Calculated properties

Calculations on Hf3NbPd8 (#12) (at the lattice parameters of NbV3Pd8) with PET-MAD-S 1.6 (machine-learned potential) yield a lowest optical phonon frequency at Γ (imaginary shown as negative) of 97.31 1/cm.

Calculations on Li2MgGeSe3S (P1) with PET-OMAD-S (machine-learned potential) yield a formation energy per atom of -0.93 eV/atom.

Calculations on zinc-blende AlP (F-43m) (+2% uniaxial strain along [110]) with PET-OMAD-S (machine-learned potential) yield a direction-averaged lattice contribution to the thermal conductivity at 300 K of 85.00 W/(m K) and an isotropic average of the lattice thermal conductivity tensor at 300 K in the absence of isotopic disorder of 85.00 W/(m K). When unstrained AlP (zincblende, F-43m) is measured, the thermal conductivity is 0.9 W/(cm K).

Calculations on Mg2CdZnSe4 (#25) with r²SCAN0 yield a calculated energy gap of 3.64 eV.